First-principles data

We ran optB86b-vdW on Ca3MgPBiI2 (Pm) and found that its volume is 31.3 Å³/atom.

When the Nb-Mo-In compound Nb2MoIn9 (Fmmm) is calculated with r2SCAN, the heat of formation is 0.06 eV per atom.

When the Ti-Cu-Pb compound Ti2CuPb (P4/mmm) is calculated with PBEsol, the density of states N(E) averaged over approximately EF ± 0.2 eV is 1.042 states/eV per atom, the mean Fermi velocity ⟨vF⟩ is 2.963 10⁵ m/s, the shear modulus (VRH average) is 51.73 GPa, the E_VRH is 135.9 GPa, the C11 is 158.6 GPa and the C12 is 95.26 GPa.

When Zr6BSi2 (P-62m) (lattice fixed to that of Ti6BSi2) is calculated with r2SCAN, the ab-plane electron-phonon resistivity at room temperature is 114.3 μΩ cm, the c-axis ρe-ph at room temperature is 37.60 μΩ cm, the electron-phonon interaction constant lambda is 0.877 and the electron mean free path at room temperature is 2.076 nm.

We ran GW (G0W0 from r²SCAN) on In2C3N6 (C2/m) (uniaxially strained by -1.5% along [100]) and found that its calculated lowest direct band-gap energy E_dir is 3.373 eV.

We ran r2SCAN on the Ba-Cu-In compound BaCu2In (Pmma) and found that its density of states N(E) averaged over approximately EF ± 0.4 eV is 0.552 states/eV per atom and its highest Γ-point phonon frequency of the simulation cell is 202.2 1/cm.

When K4OBrI (I4mm) is calculated with LDA (remark: doubtful: it includes the strain energy of another functional's geometry), the heat of formation is -1.63 eV per atom.

We ran HSE06 on the Ti-Ta-Ni-Al compound TiTaNi2Al4 (Pmm2) (-3% strain along [001], no Poisson relaxation) and found that its calculated band gap Eg is 0.00 eV.

We ran r²SCAN+D3(BJ) on hafnium tin platinum selenide (HfSnPt2Se8) (P2/m) (uniaxially strained by -2.4% along [100]) and found that its volume is 23.4 Å³/atom.

We ran PBEsol on ScInGaAl3P6 (P3) and found that its mean electronic dielectric constant ε∞ is 9.482, its mean long-wavelength refractive index is 3.079 and its birefringence (ne − no) is 0.043.

We ran vdW-DF3-opt2 on the Li-Zr-Pt-In compound LiZrPtIn (F-43m) and found that its average electron effective mass is 1.36 m0.

When the Zr-Pt-Ga compound ZrPt2Ga (P63/mmc) is calculated with PBEsol, the lowest optical phonon frequency at Γ (imaginary shown as negative) is 63.89 1/cm.

When Mg2Cu3S4Te (R3m) (uniaxially strained by +3% along [0001]) is calculated with PBEsol, the volume is 20.7 Å³/atom.

When the Ta-Ir-In compound TaIr2In (Fm-3m) is calculated with MACE-MPA-0 (machine-learned potential), the volume is 16.6 Å³/atom.

When CuSnBiTe (R3m) is calculated with r2SCAN, the volume is 31.4 Å³/atom.

We ran PBEsol on the Pd-Sn compound Pd5Sn (R32) and found that its heat of formation is -0.36 eV per atom.

When RuAl (ruthenium aluminide) (Amm2) is calculated with HSE06, the density of states N(E) averaged over approximately EF ± 0.2 eV is 0.512 states/eV per atom.

We ran B3LYP on Ag2ZnSiS2Te2 (C2) (remark: without LO-TO splitting) and found that its highest optical phonon frequency at Γ is 467 1/cm.

We ran rev-vdW-DF2 on magnesium cadmium mercury sulfide (MgCd2HgS4) (I-42m) (under biaxial strain of -1% in the (001) plane) and found that its calculated band gap Eg is 1.09 eV.

When Ga3NPSb (P3m1) (under +0.75% shear between [0001] and [11-20]) is calculated with r2SCAN, the mean NN distance is 2.213 angstrom, the min. Sb–1NN distance is 2.531 angstrom and the longest Sb–neighbour distance in the first coordination sphere is 2.697 angstrom.

We ran r2SCAN on the Mg-Hf-Ni compound MgHfNi2 (Cmmm) and found that its volume is 15.2 Å³/atom.

We ran r2SCAN on Ni2Cu2Al (I4/mmm) (-1% biaxial strain in the (001) plane) and found that its lowest optical phonon frequency at Γ (imaginary shown as negative) is 162.4 1/cm.

We ran LDA on the V-Nb compound V3Nb (P4/mmm) and found that its volume is 13.7 Å³/atom.

We ran PBEsol on CaV2O6 (calcium metavanadate) (C2/m) and found that its lowest optical phonon frequency at Γ (imaginary shown as negative) is 82.36 1/cm.

We ran r2SCAN on Al5P2AsN2 (I-4m2) (under 3 GPa) and found that its lattice constant a is 3.606 angstrom, its lattice parameter c is 24.12 angstrom, its calculated density is 3.176 g/cm³, its mean NN distance is 2.144 angstrom, its min. Al–1NN distance is 1.956 angstrom and its longest Al–neighbour distance in the first coordination sphere is 2.361 angstrom.

When Zr2HgN (Cmcm) is calculated with r²SCAN+D3(BJ)+SOC, the density of states N(E) averaged over approximately EF ± 0.2 eV is 0.469 states/eV per atom.

We ran r2SCAN on CaAl2ZrO6 (R3) and found that its static dielectric constant ε0 is 14.9.

We ran rVV10 on tungsten molybdenum selenide (WMoSe4) (Cm) and found that its volume is 21.3 Å³/atom.

When the La-Co-Al compound LaCoAl5 (P4/mmm) (under 4.5 GPa) is calculated with HSE06, the volume is 17.5 Å³/atom.

We ran r²SCAN+SOC on the Au-Al compound Au5Al (P-62m) and found that its density of states N(E) averaged over approximately EF ± 0.2 eV is 0.288 states/eV per atom.

We ran TPSSh on indium gallium aluminum arsenide (In2GaAl2As5) (I-4m2) and found that its calculated lowest direct band-gap energy E_dir is 1.214 eV.

We ran PBEsol on gold aluminum tin sulfide (AuAlSnS4) (I-4) and found that its calculated band gap Eg is 1.02 eV.